First-principles data

Al-doped rutile TiO2 with 1 Al replacing Ti and 1 interstitial H per 8 formula units, lowest-energy config. found, (110) film, ε_biaxial = -2%, SG P1 by r2SCAN+rVV10 (remark: not checked against measurements) → deformation energy vs. the unstressed lattice 42.7 meV per formula unit, mean in-plane stress σ∥ (tension positive) -11.5 GPa
a regular O atom near the interface of amorphous HfO2 on amorphous InGaZn4O7, 2.7 Å into the amorphous InGaZn4O7 from interface 1, total charge +1, reaction: O-H → H on another O, sought towards the channel's middle by HSE06 + transition-state theory with a kT/h prefactor (remark: one path at one site in one model; not checked against measurements) → log10 kf (kf in s⁻¹, ZPE-corrected) at 125 °C 9.2, log10 kf (kf in s⁻¹, ZPE-corrected) at 400 °C 10.9, log10(k_rev/s⁻¹) with zero-point energy correction at 125 °C 10.4, log10(k_rev/s⁻¹) with zero-point energy correction at 400 °C 11.6
4H-SiC (P63mc), interstitial F next to interstitial O, 4H polytype, charge 0, spin 1/2, about Cs symmetry, nucleus: C with 1 O at 1.40 Å and 3 Si at 1.84 to 2.22 Å, with the most spin by PBEsol on HSE06 geometries (remark: this charge is never the stable one) → A_iso(¹³C) 84.7 MHz, ¹³C anisotropic hyperfine parameter b (A∥ = a + 2b) 57.0 MHz, net spin within the atom's Voronoi cell 0.546 electrons
dissociative electron attachment to gas-phase Ag(OH) giving Ag⁻ + OH by r2SCAN-D4//ωB97X-D3(BJ) (remark: not checked against measurements) → thermodynamic threshold energy at 0 K 1.10 eV
H interstitial in 2:3:1 (In:Ga:Zn) amorphous In-Ga-Zn oxide, avg. over O sites with 2 O–In, 1 O–Ga and 1 O–Zn bonds by DFT-r2SCAN (remark: a learned potential made the glass; not checked against measurements) → relative site energy versus the average O site (q = +1) 0.11 eV
adsorbed RuCl4 + adsorbed H → adsorbed RuCl3 + adsorbed HCl on Ru/Si-terminated CsCl-type RuSi(110) by r2SCAN+rVV10//rev-vdW-DF2 (remark: the same calculation in rev-vdW-DF2 missed its lab check; only an estimate, as no saddle converged) → reaction barrier referenced to the separately adsorbed reactants 1.17 eV
clean W(110) surface, C atom (in C2H5; bonded to 3 H and C, and to W of the surface) of reacted GaEt3 (split into C4H10Ga (on W) and C2H5 (on W)), 0.88 nm⁻² coverage by r2SCAN ΔSCF on r2SCAN+rVV10 geometries (remark: not checked against measurements; other products may be lower) → C 1s XPS chemical shift from C bound to 3 H and one C in gas-phase Ga(C2H5)3, with the work function of the surface before adsorption added -0.11 eV, initial-state part of the C 1s shift (relative to C bonded to 3 H and C in gaseous GaEt3, after adding the adsorbate-free surface's work function) 2.75 eV, final-state (screening) part of the C 1s shift (relative to C bonded to 3 H and C in gaseous GaEt3, after adding the adsorbate-free surface's work function) -2.86 eV
Hf(NEtMe)4 adsorbed on a free sheet of graphene, molecularly adsorbed at 0.77 per nm² by rev-vdW-DF2//r2SCAN+rVV10 (remark: not checked against measurements) → adsorption energy (negative if bound) -0.79 eV